Relaxed structures from a DFT study of Fe on Ga's site in GaAlSb2 (P-4m2)

They can include metastable forms and reference structures, such as a clean host or a free molecule. Learned potentials proposed many of the starting structures, and made any amorphous part.

A periodic cell (Al12FeGa11Sb24, charge -1, atomic moments summing to 3.5 μB), relaxed in r2SCAN+rVV10:
48
Lattice="-4.3383 -8.6766 -6.1288 4.3383 -8.6766 6.1288 -8.6766 4.3383 6.1288" pbc="T T T"
Fe -4.333 -8.676 -6.111
Al -2.195 -10.861 -3.081
Al -6.479 -6.497 -3.082
Al -2.187 -6.484 -3.074
Sb -2.165 -13.025 -1.532
Sb -6.506 -8.677 -1.542
Sb -2.169 -8.675 -1.55
Sb -6.494 -4.336 -1.532
Sb -2.153 -4.324 -1.526
Ga -0.007 -13.024 0.027
Ga -4.333 -8.677 -0.012
Ga -8.688 -4.337 -0.042
Ga -4.327 -4.323 -0.003
Ga 0.005 -4.332 0.028
Sb 0.011 -15.216 1.489
Sb -4.336 -10.846 1.511
Sb 0.004 -10.838 1.519
Sb -8.682 -6.499 1.513
Sb -4.341 -6.506 1.513
Sb 0.004 -6.521 1.522
Sb -8.681 -2.18 1.516
Sb -4.334 -2.154 1.518
Sb -0.006 -2.14 1.487
Al -6.494 -10.871 3.073
Al -2.168 -10.845 3.059
Al 2.163 -10.818 3.076
Al -6.515 -6.511 3.06
Al -2.173 -6.514 3.061
Al 2.165 -6.54 3.081
Al -6.508 -2.163 3.056
Al -2.149 -2.183 3.054
Sb -6.558 -13.012 4.638
Sb -6.52 -8.682 4.597
Sb -2.185 -8.681 4.6
Sb 2.222 -8.683 4.647
Sb -6.505 -4.336 4.593
Sb -2.178 -4.344 4.6
Sb -6.511 0.003 4.596
Ga -4.352 -8.682 6.129
Ga 0.012 -8.674 6.091
Ga -8.683 -4.34 6.117
Ga -4.341 -4.343 6.139
Ga 0.001 -4.348 6.124
Ga -4.337 0.001 6.124
Sb 0.004 -6.516 7.649
Sb -4.336 -6.514 7.657
Sb -4.336 -2.168 7.655
Al -2.157 -6.482 9.205

A periodic cell (Al12FeGa11Sb24, charge +1), relaxed in r2SCAN+rVV10:
48
Lattice="-4.3383 -8.6766 -6.1288 4.3383 -8.6766 6.1288 -8.6766 4.3383 6.1288" pbc="T T T"
Fe -4.333 -8.678 -6.048
Al -6.509 -6.521 -3.087
Sb -2.205 -4.351 -1.553
Sb -2.179 -13.003 -1.532
Sb -6.498 -8.681 -1.536
Sb -2.182 -8.687 -1.523
Sb -6.538 -4.35 -1.535
Ga -4.338 -12.998 0.004
Ga -4.348 -8.682 0.01
Ga -8.727 -4.359 -0.003
Ga -4.366 -4.347 -0.006
Sb -0.021 -15.265 1.414
Sb -0.009 -2.103 1.404
Sb -4.349 -10.853 1.547
Sb -8.672 -6.522 1.52
Sb -4.328 -6.511 1.519
Sb 0.021 -6.518 1.543
Sb -8.68 -2.175 1.508
Sb -4.338 -2.171 1.511
Sb 0.016 -10.837 1.555
Al -10.863 -6.492 3.02
Al -10.865 -2.2 3.018
Al -6.511 -2.179 3.045
Al -2.161 -2.158 3.033
Al -6.53 -10.857 3.085
Al -2.169 -10.851 3.069
Al -6.496 -6.501 3.054
Al -2.16 -6.506 3.061
Sb -6.48 -8.675 4.599
Sb -2.127 -8.676 4.6
Sb -6.501 -4.338 4.593
Sb -2.148 -4.328 4.581
Sb -6.507 -0.004 4.586
Sb -6.699 -13.01 4.727
Sb 2.354 -8.669 4.746
Ga -4.303 -8.677 6.125
Ga -8.663 -8.648 6.087
Ga -8.67 -4.34 6.108
Ga -4.324 -4.328 6.107
Ga -8.691 -0.033 6.074
Ga -4.337 0 6.111
Ga 0.039 -8.662 6.155
Sb -4.335 -6.492 7.636
Sb -4.33 -2.171 7.641
Sb -0.024 -6.478 7.673
Al -6.472 -6.488 9.214
Al -2.207 -6.49 9.214
Al -6.47 -2.176 9.213

A periodic cell (Al12FeGa11Sb24, charge +1, atomic moments summing to 2.3 μB), relaxed in r2SCAN+rVV10 with forces of up to 0.16 eV/Å left:
48
Lattice="-4.3383 -8.6766 -6.1288 4.3383 -8.6766 6.1288 -8.6766 4.3383 6.1288" pbc="T T T"
Al -6.504 -6.533 -3.106
Sb -6.464 -4.351 -1.561
Sb -2.161 -4.349 -1.559
Sb -2.182 -13.003 -1.525
Sb -6.503 -8.691 -1.538
Sb -2.183 -8.688 -1.534
Ga -4.349 -12.997 -0.001
Ga -8.667 -8.688 0.004
Ga -4.346 -8.682 0
Ga -8.617 -4.361 -0.031
Ga -4.318 -4.346 -0.024
Sb -0.01 -15.231 1.43
Sb 0.006 -2.144 1.428
Sb -4.356 -10.85 1.545
Sb -8.656 -6.517 1.521
Sb -4.334 -6.51 1.51
Sb 0.009 -6.53 1.535
Sb -8.659 -2.184 1.511
Sb -4.343 -2.17 1.497
Sb 0.002 -10.822 1.555
Al -10.858 -6.5 3.016
Al -10.855 -2.199 3.009
Al -2.161 -2.159 3.014
Al -6.516 -10.859 3.111
Al -2.179 -10.835 3.068
Al 2.179 -10.811 3.092
Al -6.494 -6.504 3.058
Al -2.172 -6.502 3.051
Al 2.174 -6.515 3.086
Al -6.498 -2.183 3.051
Sb -6.506 -8.666 4.618
Sb -2.21 -8.662 4.607
Sb -6.501 -4.342 4.601
Sb -2.159 -4.326 4.58
Sb -6.489 -0.015 4.599
Sb -6.536 -13.016 4.735
Sb 2.186 -8.656 4.733
Ga -0.06 -8.663 6.124
Ga -8.684 -8.641 6.115
Ga -8.677 -4.342 6.101
Ga -4.327 -4.326 6.117
Ga -8.667 -0.036 6.097
Fe -8.678 4.33 6.122
Ga -4.354 -8.665 6.154
Sb -4.334 -6.479 7.67
Sb -0.029 -6.485 7.665
Sb -4.328 -2.184 7.675
Al -2.186 -6.49 9.232

A periodic cell (Al12FeGa11Sb24, charge +1, atomic moments summing to 3.5 μB), relaxed in r2SCAN+rVV10:
48
Lattice="-4.3383 -8.6766 -6.1288 4.3383 -8.6766 6.1288 -8.6766 4.3383 6.1288" pbc="T T T"
Fe -4.341 -8.671 -6.097
Al -6.507 -6.508 -3.071
Sb -2.174 -13.024 -1.528
Sb -6.506 -8.68 -1.523
Sb -2.174 -8.676 -1.527
Sb -6.512 -4.333 -1.529
Sb -2.178 -4.321 -1.527
Ga -4.339 -8.678 -0.006
Ga -8.677 -4.346 -0.009
Ga -4.344 -4.337 -0.008
Sb -0.002 -15.195 1.514
Sb -4.344 -10.854 1.52
Sb 0.001 -10.841 1.53
Sb -8.675 -6.513 1.527
Sb -4.342 -6.509 1.515
Sb 0.002 -6.51 1.523
Sb -8.674 -2.169 1.523
Sb -4.338 -2.168 1.521
Sb -0.005 -2.151 1.507
Al -2.175 -10.849 3.049
Al -2.173 -6.507 3.047
Al -6.507 -10.862 3.062
Al -10.85 -6.509 3.051
Al -6.505 -6.507 3.055
Al -10.844 -2.164 3.053
Al -6.505 -2.173 3.053
Al -2.17 -2.173 3.058
Sb -6.497 -8.682 4.6
Sb -2.164 -8.677 4.593
Sb -6.502 -4.341 4.603
Sb -2.166 -4.347 4.599
Sb -6.498 0.003 4.598
Sb -6.565 -13.015 4.665
Sb 2.215 -8.674 4.66
Ga -8.671 -8.671 6.097
Ga -4.328 -8.68 6.119
Ga -0.002 -8.677 6.119
Ga -8.676 -4.338 6.101
Ga -4.331 -4.341 6.12
Ga 0 -4.339 6.118
Ga -8.671 0 6.095
Ga -4.334 -0.003 6.126
Sb -4.332 -6.509 7.65
Sb -0.004 -6.501 7.655
Sb -4.335 -2.179 7.653
Al -6.5 -6.49 9.183
Al -2.169 -6.493 9.191
Al -6.504 -2.181 9.186

A periodic cell (Al12FeGa11Sb24, charge -3, atomic moments summing to 2.4 μB), relaxed in r2SCAN+rVV10:
48
Lattice="-4.3383 -8.6766 -6.1288 4.3383 -8.6766 6.1288 -8.6766 4.3383 6.1288" pbc="T T T"
Al -2.219 -10.888 -3.064
Al -6.467 -6.486 -3.096
Al -2.217 -6.455 -3.055
Sb -2.18 -8.671 -1.565
Sb -2.137 -13.054 -1.539
Sb -6.507 -8.662 -1.549
Sb -6.49 -4.325 -1.53
Sb -2.127 -4.301 -1.523
Ga -8.666 -8.667 0.007
Ga -4.337 -8.67 -0.012
Ga -0.03 -8.676 -0.016
Ga -8.693 -4.321 -0.045
Ga -4.302 -4.305 0.009
Ga 0.002 -13.062 0.072
Ga 0.015 -4.292 0.077
Sb 0.015 -15.275 1.492
Sb -4.346 -10.84 1.483
Sb -0.015 -10.831 1.503
Sb -8.699 -6.485 1.522
Sb -4.355 -6.51 1.501
Sb -0.018 -6.526 1.508
Sb -8.7 -2.188 1.541
Sb -4.327 -2.134 1.517
Sb 0.009 -2.076 1.487
Al -2.123 -2.172 3.044
Al -6.488 -10.879 3.065
Al -2.184 -10.833 3.054
Al 2.136 -10.798 3.079
Al 2.139 -6.572 3.078
Al -6.52 -6.534 3.065
Al -2.188 -6.533 3.059
Al -6.501 -2.142 3.057
Sb -6.56 -13.012 4.626
Sb -6.524 -8.698 4.605
Sb -2.19 -8.685 4.608
Sb -2.173 -4.353 4.585
Sb -6.513 -4.335 4.585
Sb -6.512 0.014 4.607
Sb 2.269 -8.688 4.652
Fe -8.653 -13.013 6.113
Ga 0.048 -8.688 6.062
Ga -4.336 -4.352 6.141
Ga 0.027 -4.374 6.127
Ga -4.357 -8.69 6.152
Sb 0.006 -6.551 7.628
Sb -4.352 -6.518 7.669
Sb -4.353 -2.165 7.652
Al -2.142 -6.475 9.201

A periodic cell (Al12FeGa11Sb24, charge -2, atomic moments summing to 2.8 μB), relaxed in r2SCAN+rVV10:
48
Lattice="-4.3383 -8.6766 -6.1288 4.3383 -8.6766 6.1288 -8.6766 4.3383 6.1288" pbc="T T T"
Al -2.211 -10.877 -3.079
Al -6.458 -6.482 -3.084
Al -2.211 -6.469 -3.074
Sb -2.164 -8.673 -1.562
Sb -2.155 -13.036 -1.532
Sb -6.51 -8.672 -1.548
Sb -6.504 -4.329 -1.521
Sb -2.146 -4.32 -1.521
Ga -8.718 -4.329 -0.053
Ga -4.33 -8.673 -0.023
Ga -0.016 -8.678 -0.007
Fe -13.007 -4.338 0.004
Ga -4.325 -4.315 -0.002
Ga -0.012 -13.062 0.056
Ga 0 -4.291 0.06
Sb 0.009 -15.272 1.482
Sb -4.333 -10.844 1.5
Sb 0.005 -10.848 1.508
Sb -8.69 -6.494 1.513
Sb -4.341 -6.505 1.515
Sb 0.002 -6.511 1.511
Sb -8.69 -2.177 1.522
Sb -4.327 -2.148 1.523
Sb 0.003 -2.082 1.483
Al -6.485 -10.886 3.073
Al -2.165 -10.845 3.055
Al 2.154 -10.81 3.081
Al 2.151 -6.56 3.086
Al -6.521 -6.516 3.061
Al -2.167 -6.517 3.061
Al -6.509 -2.153 3.055
Al -2.125 -2.188 3.051
Sb -6.593 -13.014 4.638
Sb -6.532 -8.689 4.596
Sb -2.18 -8.683 4.603
Sb 2.266 -8.689 4.644
Sb -6.509 -4.334 4.593
Sb -2.18 -4.349 4.606
Sb -6.52 0.011 4.602
Ga -4.357 -8.681 6.126
Ga 0.046 -8.679 6.066
Ga 0.01 -4.362 6.123
Ga -4.344 -4.345 6.148
Ga -4.337 0.002 6.123
Sb 0.017 -6.533 7.646
Sb -4.336 -6.52 7.664
Sb -4.342 -2.164 7.661
Al -2.14 -6.468 9.205

A periodic cell (Al12FeGa11Sb24, atomic moments summing to 4.1 μB), relaxed in r2SCAN+rVV10:
48
Lattice="-4.3383 -8.6766 -6.1288 4.3383 -8.6766 6.1288 -8.6766 4.3383 6.1288" pbc="T T T"
Fe -4.336 -8.674 -6.102
Al -2.182 -10.852 -3.076
Al -6.499 -6.502 -3.071
Al -2.179 -6.496 -3.071
Sb -2.17 -13.019 -1.529
Sb -6.501 -8.679 -1.537
Sb -2.174 -8.676 -1.537
Sb -6.512 -4.334 -1.532
Sb -2.171 -4.327 -1.528
Ga -4.338 -8.678 -0.003
Ga -8.681 -4.343 -0.003
Ga -4.342 -4.334 -0.003
Sb -0.001 -15.189 1.498
Sb -4.341 -10.849 1.519
Sb 0.003 -10.839 1.524
Sb -8.678 -6.514 1.519
Sb -4.34 -6.508 1.512
Sb 0.003 -6.515 1.522
Sb -8.681 -2.17 1.519
Sb -4.337 -2.169 1.52
Sb -0.003 -2.163 1.492
Al -6.507 -10.859 3.068
Al -2.172 -10.847 3.058
Al -6.507 -6.508 3.058
Al -2.173 -6.507 3.058
Al 2.172 -6.518 3.07
Al -6.509 -2.173 3.057
Al -2.162 -2.177 3.059
Sb -6.552 -13.016 4.64
Sb -6.5 -8.679 4.594
Sb -2.167 -8.677 4.592
Sb 2.21 -8.673 4.646
Sb -6.503 -4.341 4.596
Sb -2.17 -4.343 4.598
Sb -6.501 -0.002 4.591
Ga -8.671 -8.669 6.117
Ga -4.333 -8.677 6.126
Ga -0.001 -8.678 6.125
Ga -8.678 -4.338 6.111
Ga -4.336 -4.342 6.13
Ga 0 -4.338 6.125
Ga -8.669 -0.01 6.115
Ga -4.334 -0.003 6.122
Sb -4.337 -2.174 7.648
Sb -4.334 -6.51 7.65
Sb -0.001 -6.504 7.65
Al -6.503 -6.49 9.197
Al -2.166 -6.496 9.197

A periodic cell (Al24FeGa23Sb48, charge -1, atomic moments summing to 3.5 μB), relaxed in r2SCAN+rVV10:
96
Lattice="8.6766 0 -12.2576 4.3383 13.0149 -6.1288 8.6766 4.3383 12.2576" pbc="T T T"
Fe 13.015 13.013 -18.379
Al 10.873 10.837 -15.338
Sb 10.844 8.676 -13.784
Sb 10.854 13.017 -13.8
Sb 15.182 13.013 -13.806
Ga 8.682 8.681 -12.254
Ga 13.017 8.675 -12.262
Ga 8.692 13.013 -12.266
Ga 13.021 13.014 -12.273
Ga 8.673 4.338 -12.224
Sb 8.676 2.145 -10.772
Sb 8.675 6.523 -10.728
Sb 13.017 6.505 -10.738
Sb 8.68 10.848 -10.737
Sb 13.019 10.847 -10.74
Sb 17.356 15.178 -10.736
Al 6.537 2.184 -9.21
Al 10.818 2.182 -9.212
Al 6.507 6.522 -9.186
Al 10.847 6.515 -9.192
Al 10.851 10.849 -9.198
Al 15.188 10.846 -9.197
Al 6.522 10.876 -9.177
Sb 6.506 4.345 -7.656
Sb 10.854 4.343 -7.656
Sb 10.843 8.683 -7.65
Sb 15.187 8.679 -7.65
Sb 10.867 13.017 -7.658
Sb 15.195 13.016 -7.657
Sb 6.498 8.69 -7.648
Sb 6.474 13.015 -7.615
Ga 8.673 13.017 -6.17
Ga 4.344 4.331 -6.127
Ga 8.681 4.34 -6.137
Ga 13.016 4.34 -6.122
Ga 4.338 8.68 -6.096
Ga 8.668 8.686 -6.128
Ga 13.013 8.678 -6.129
Ga 13.029 13.017 -6.133
Ga 17.365 13.02 -6.13
Sb 4.338 2.164 -4.609
Sb 8.678 2.167 -4.615
Sb 4.336 6.492 -4.604
Sb 8.675 6.509 -4.611
Sb 13.013 6.513 -4.604
Sb 13.018 10.849 -4.605
Sb 17.352 10.847 -4.605
Sb 4.338 10.871 -4.639
Sb 8.668 10.861 -4.611
Sb 13.014 15.184 -4.601
Sb 17.362 15.191 -4.61
Al 6.511 2.17 -3.071
Al 10.845 2.173 -3.07
Al 2.169 6.498 -3.058
Al 6.507 6.506 -3.065
Al 10.841 6.51 -3.066
Al 6.481 10.832 -3.083
Al 10.837 10.848 -3.073
Al 15.184 10.842 -3.057
Al 15.193 15.186 -3.068
Al 2.18 2.141 -3.046
Al 15.172 6.481 -3.045
Sb 2.155 4.33 -1.52
Sb 6.5 4.338 -1.524
Sb 10.831 4.34 -1.526
Sb 15.215 4.341 -1.484
Sb 6.514 8.674 -1.523
Sb 10.849 8.681 -1.525
Sb 15.192 8.671 -1.522
Sb 10.847 13.015 -1.524
Sb 15.183 13.019 -1.519
Ga 4.327 4.329 -0.001
Ga 8.668 4.334 -0.003
Ga 13.021 4.341 -0.031
Ga 8.68 8.67 0.001
Ga 13.022 8.672 0
Ga 8.666 13.015 -0.013
Ga 13.014 13.021 0.011
Sb 4.329 2.158 1.518
Sb 8.677 6.501 1.527
Sb 13.022 6.501 1.523
Sb 8.681 10.846 1.517
Sb 13.014 10.844 1.526
Sb 13.017 15.187 1.541
Al 6.497 2.171 3.06
Al 6.506 6.507 3.067
Al 10.853 6.506 3.063
Al 10.845 10.854 3.071
Al 10.838 15.214 3.082
Sb 6.512 4.338 4.609
Sb 10.848 4.338 4.61
Sb 10.846 8.675 4.607
Sb 10.857 13.025 4.607
Ga 8.68 4.338 6.142
Ga 8.678 8.667 6.141
Sb 8.676 6.503 7.673

A periodic cell (Al24FeGa23Sb48, charge -2, atomic moments summing to 2.8 μB), relaxed in r2SCAN+rVV10:
96
Lattice="8.6766 0 -12.2576 4.3383 13.0149 -6.1288 8.6766 4.3383 12.2576" pbc="T T T"
Al 10.892 10.824 -15.338
Sb 10.842 8.67 -13.776
Sb 10.853 13.015 -13.805
Sb 15.179 13.012 -13.815
Ga 13.016 8.671 -12.255
Ga 8.698 13.015 -12.267
Ga 13.02 13.016 -12.278
Ga 8.673 4.296 -12.194
Ga 8.684 8.674 -12.247
Sb 8.68 2.089 -10.77
Sb 8.672 6.512 -10.729
Sb 13.016 6.5 -10.733
Sb 8.683 10.847 -10.741
Sb 13.017 10.85 -10.737
Sb 17.352 15.171 -10.74
Al 6.556 2.191 -9.211
Al 10.8 2.195 -9.208
Al 6.511 6.531 -9.176
Al 10.842 6.516 -9.19
Al 15.189 10.849 -9.197
Al 6.532 10.893 -9.172
Al 10.848 10.854 -9.195
Sb 6.504 4.349 -7.653
Sb 15.201 13.017 -7.652
Sb 10.857 4.35 -7.646
Sb 6.485 8.701 -7.644
Sb 10.834 8.685 -7.649
Sb 15.186 8.681 -7.65
Sb 6.429 13.016 -7.612
Sb 10.86 13.019 -7.649
Ga 8.637 13.02 -6.189
Ga 4.348 4.341 -6.122
Ga 8.679 4.346 -6.133
Ga 13.013 4.342 -6.114
Ga 4.335 8.72 -6.065
Ga 8.656 8.697 -6.127
Ga 13.005 8.679 -6.133
Fe 4.342 13.014 -6.126
Ga 13.028 13.019 -6.135
Ga 17.374 13.027 -6.125
Sb 4.342 2.17 -4.614
Sb 8.679 2.168 -4.613
Sb 4.333 6.503 -4.601
Sb 8.672 6.516 -4.61
Sb 13.012 6.52 -4.603
Sb 17.355 10.849 -4.601
Sb 4.338 10.925 -4.642
Sb 8.656 10.868 -4.609
Sb 13.017 10.85 -4.605
Sb 13.015 15.185 -4.597
Sb 17.372 15.2 -4.607
Al 6.511 2.168 -3.069
Al 10.845 2.176 -3.068
Al 6.502 6.505 -3.061
Al 10.838 6.51 -3.064
Al 6.461 10.82 -3.084
Al 10.829 10.846 -3.077
Al 15.185 10.832 -3.051
Al 15.201 15.186 -3.07
Al 2.192 2.124 -3.044
Al 2.172 6.49 -3.047
Al 15.165 6.465 -3.04
Sb 2.145 4.317 -1.517
Sb 6.493 4.336 -1.519
Sb 10.839 4.342 -1.52
Sb 15.268 4.337 -1.483
Sb 6.515 8.67 -1.513
Sb 10.848 8.681 -1.519
Sb 15.2 8.661 -1.516
Sb 10.845 13.012 -1.523
Sb 15.185 13.016 -1.52
Ga 13.059 4.339 -0.058
Ga 4.315 4.321 0.001
Ga 8.668 4.332 -0.007
Ga 8.678 8.666 0.011
Ga 13.026 8.668 0.004
Ga 8.653 13.014 -0.021
Ga 13.015 13.026 0.014
Sb 4.318 2.152 1.524
Sb 8.68 6.496 1.534
Sb 13.034 6.492 1.522
Sb 8.686 10.848 1.521
Sb 13.018 10.845 1.527
Sb 13.018 15.185 1.549
Al 6.489 2.169 3.059
Al 6.506 6.505 3.071
Al 10.865 6.504 3.061
Al 10.851 10.861 3.078
Al 10.827 15.228 3.085
Sb 6.511 4.335 4.614
Sb 10.848 4.338 4.611
Sb 10.848 8.676 4.607
Sb 10.866 13.034 4.611
Ga 8.68 4.337 6.149
Ga 8.679 8.665 6.145
Sb 8.677 6.505 7.679

A periodic cell (Al24FeGa23Sb48, atomic moments summing to 4.1 μB), relaxed in r2SCAN+rVV10:
96
Lattice="8.6766 0 -12.2576 4.3383 13.0149 -6.1288 8.6766 4.3383 12.2576" pbc="T T T"
Al 10.855 10.843 -15.328
Sb 10.846 8.679 -13.779
Sb 10.851 13.016 -13.789
Sb 15.185 13.016 -13.788
Fe 8.679 0.002 -12.253
Ga 8.681 4.341 -12.256
Ga 8.676 8.675 -12.257
Ga 13.016 8.675 -12.256
Ga 13.019 13.014 -12.261
Sb 8.674 2.148 -10.761
Sb 8.676 6.509 -10.729
Sb 13.016 6.505 -10.736
Sb 8.678 10.846 -10.736
Sb 13.016 10.846 -10.735
Sb 17.354 15.184 -10.735
Al 6.516 2.175 -9.198
Al 10.835 2.173 -9.201
Al 10.848 6.512 -9.193
Al 10.848 10.848 -9.194
Al 15.185 10.847 -9.193
Al 6.509 10.859 -9.19
Sb 6.512 4.345 -7.655
Sb 10.846 4.341 -7.656
Sb 6.51 8.685 -7.652
Sb 10.846 8.68 -7.651
Sb 15.186 8.679 -7.651
Sb 10.85 13.018 -7.655
Sb 15.186 13.017 -7.653
Sb 6.48 13.016 -7.626
Ga 4.345 0 -6.133
Ga 4.34 4.337 -6.133
Ga 8.68 4.338 -6.129
Ga 13.016 4.338 -6.129
Ga 4.342 8.676 -6.123
Ga 8.678 8.677 -6.127
Ga 13.017 8.678 -6.128
Ga 8.677 13.014 -6.135
Ga 13.018 13.015 -6.129
Ga 17.356 13.015 -6.13
Sb 4.338 2.17 -4.608
Sb 8.677 2.168 -4.608
Sb 4.34 6.502 -4.604
Sb 8.676 6.507 -4.606
Sb 13.015 6.508 -4.606
Sb 8.672 10.847 -4.606
Sb 13.014 10.847 -4.605
Sb 17.349 10.846 -4.606
Sb 4.338 10.87 -4.631
Sb 13.012 15.185 -4.606
Sb 17.355 15.184 -4.606
Al 2.171 2.16 -3.06
Al 6.508 2.171 -3.067
Al 10.846 2.171 -3.065
Al 6.509 6.51 -3.063
Al 10.845 6.511 -3.065
Al 15.181 6.498 -3.056
Al 6.497 10.845 -3.07
Al 10.843 10.848 -3.065
Al 15.182 10.848 -3.062
Al 19.52 10.85 -3.066
Al 15.183 15.188 -3.065
Sb 2.171 4.339 -1.529
Sb 6.509 4.339 -1.525
Sb 10.844 4.341 -1.525
Sb 15.213 4.341 -1.492
Sb 6.507 8.679 -1.522
Sb 10.848 8.679 -1.523
Sb 15.188 8.675 -1.524
Sb 10.847 13.018 -1.524
Sb 15.183 13.02 -1.522
Ga 4.339 4.336 -0.002
Ga 8.678 4.339 0
Ga 13.016 4.337 -0.004
Ga 8.679 8.677 -0.001
Ga 13.019 8.675 0
Ga 8.678 13.015 -0.003
Ga 13.015 13.016 0.003
Sb 4.335 2.168 1.521
Sb 8.676 6.508 1.523
Sb 13.018 6.505 1.523
Sb 8.678 10.846 1.522
Sb 13.011 10.846 1.523
Sb 13.013 15.185 1.526
Al 6.504 2.173 3.064
Al 6.507 6.51 3.065
Al 10.847 6.511 3.064
Al 10.844 10.85 3.067
Al 15.18 10.853 3.064
Al 10.844 15.198 3.071
Sb 6.509 4.341 4.606
Sb 10.848 4.342 4.606
Sb 10.845 8.678 4.607
Sb 10.85 13.022 4.607
Ga 8.679 4.338 6.131
Ga 8.677 8.673 6.133
Sb 8.675 6.505 7.658

A periodic cell (Al12FeGa11Sb24, net moment 5 μB), relaxed in HSE06:
48
Lattice="-4.3383 -8.6766 -6.1288 4.3383 -8.6766 6.1288 -8.6766 4.3383 6.1288" pbc="T T T"
Fe -4.338 -8.673 -6.111
Al -2.173 -10.853 -3.07
Al -6.507 -6.501 -3.067
Sb -2.173 -13.023 -1.536
Sb -6.505 -8.677 -1.539
Sb -2.172 -8.677 -1.542
Sb -6.504 -4.335 -1.531
Sb -2.169 -4.323 -1.535
Ga -4.338 -8.676 -0.006
Ga -8.677 -4.342 -0.009
Ga -4.336 -4.334 -0.002
Sb 0.002 -15.174 1.53
Sb -4.336 -10.846 1.518
Sb 0 -10.845 1.523
Sb -8.675 -6.511 1.522
Sb -4.338 -6.507 1.517
Sb 0.003 -6.511 1.523
Sb -8.676 -2.171 1.521
Sb -4.336 -2.167 1.522
Sb 0 -2.176 1.521
Al -6.501 -10.862 3.063
Al -2.171 -10.847 3.061
Al -6.506 -6.509 3.059
Al -2.171 -6.508 3.059
Al 2.17 -6.52 3.066
Al -10.844 -2.159 3.062
Al -6.506 -2.171 3.057
Al -2.165 -2.177 3.064
Sb -6.528 -13.013 4.623
Sb -6.505 -8.684 4.587
Sb -2.177 -8.678 4.592
Sb 2.185 -8.676 4.625
Sb -6.505 -4.339 4.593
Sb -2.174 -4.346 4.597
Sb -6.502 0.001 4.587
Ga -8.676 -8.673 6.109
Ga -4.341 -8.678 6.127
Ga -0.007 -8.678 6.117
Ga -8.679 -4.338 6.114
Ga -4.339 -4.342 6.133
Ga -0.002 -4.34 6.127
Ga -8.672 -0.004 6.11
Ga -4.336 -0.003 6.126
Sb -0.002 -6.51 7.649
Sb -4.334 -6.511 7.657
Sb -4.337 -2.172 7.655
Al -6.506 -6.491 9.191
Al -2.163 -6.494 9.196

A periodic cell (Al12FeGa11Sb24, charge -1, net moment 4 μB), relaxed in HSE06:
48
Lattice="-4.3383 -8.6766 -6.1288 4.3383 -8.6766 6.1288 -8.6766 4.3383 6.1288" pbc="T T T"
Fe -4.333 -8.677 -6.114
Al -2.186 -10.872 -3.068
Al -6.486 -6.485 -3.072
Al -2.19 -6.483 -3.069
Sb -2.17 -8.676 -1.557
Sb -2.157 -13.03 -1.529
Sb -6.505 -8.673 -1.549
Sb -6.502 -4.329 -1.525
Sb -2.148 -4.325 -1.53
Ga -0.006 -13.026 0.028
Ga -4.334 -8.675 -0.016
Ga -0.011 -8.675 -0.012
Ga -8.686 -4.335 -0.027
Ga -4.324 -4.325 -0.007
Ga 0.004 -4.331 0.026
Sb 0 -15.186 1.524
Sb -4.334 -10.844 1.513
Sb 0.003 -10.837 1.514
Sb -8.681 -6.506 1.52
Sb -4.338 -6.504 1.514
Sb -0.003 -6.517 1.516
Sb -8.685 -2.171 1.525
Sb -4.33 -2.163 1.524
Sb 0.01 -2.172 1.522
Al -6.495 -10.869 3.067
Al -2.165 -10.845 3.059
Al 2.157 -10.821 3.074
Al -6.51 -6.51 3.059
Al -2.171 -6.514 3.061
Al 2.153 -6.532 3.071
Al -6.507 -2.162 3.057
Al -2.144 -2.185 3.058
Sb -6.517 -13.021 4.601
Sb -6.525 -8.682 4.59
Sb -2.188 -8.68 4.598
Sb 2.186 -8.674 4.608
Sb -6.507 -4.336 4.592
Sb -2.181 -4.348 4.601
Sb -6.512 0.003 4.593
Ga -4.358 -8.676 6.13
Ga 0.008 -8.68 6.091
Ga -4.344 -4.346 6.143
Ga 0.005 -4.347 6.123
Ga -4.336 -0.002 6.123
Sb 0.012 -6.521 7.641
Sb -4.338 -6.516 7.669
Sb -4.341 -2.168 7.659
Al -2.144 -6.489 9.193

A periodic cell (Al12FeGa11Sb24, charge -2, net moment 3 μB), relaxed in HSE06:
48
Lattice="-4.3383 -8.6766 -6.1288 4.3383 -8.6766 6.1288 -8.6766 4.3383 6.1288" pbc="T T T"
Al -2.215 -10.885 -3.074
Al -6.457 -6.476 -3.084
Al -2.211 -6.461 -3.067
Sb -6.51 -8.669 -1.553
Sb -2.164 -8.674 -1.572
Sb -2.147 -13.041 -1.531
Sb -6.506 -4.329 -1.518
Sb -2.133 -4.311 -1.52
Ga -4.329 -8.673 -0.029
Ga -0.019 -8.675 -0.01
Fe -13.007 -4.338 -0.001
Ga -8.715 -4.328 -0.047
Ga -4.319 -4.315 -0.009
Ga -0.013 -13.066 0.062
Ga 0.005 -4.294 0.065
Sb 0.014 -15.251 1.506
Sb -4.33 -10.841 1.502
Sb 0 -10.846 1.501
Sb -8.692 -6.497 1.522
Sb -4.342 -6.502 1.512
Sb -0.002 -6.512 1.513
Sb -8.695 -2.171 1.528
Sb -4.322 -2.155 1.53
Sb 0.004 -2.106 1.502
Al -6.482 -10.888 3.071
Al -2.162 -10.846 3.057
Al 2.142 -10.807 3.078
Al 2.147 -6.559 3.081
Al -6.519 -6.516 3.061
Al -2.17 -6.517 3.062
Al -6.509 -2.153 3.053
Al -2.119 -2.192 3.055
Sb -6.562 -13.015 4.615
Sb -6.54 -8.69 4.591
Sb -2.185 -8.683 4.603
Sb 2.237 -8.687 4.62
Sb -2.186 -4.351 4.609
Sb -6.508 -4.333 4.59
Sb -6.522 0.013 4.594
Ga -4.365 -8.678 6.126
Ga 0.043 -8.683 6.065
Ga 0.013 -4.357 6.121
Ga -4.34 0.002 6.122
Ga -4.348 -4.351 6.155
Sb 0.022 -6.532 7.64
Sb -4.34 -6.525 7.678
Sb -4.341 -2.163 7.664
Al -2.131 -6.467 9.199
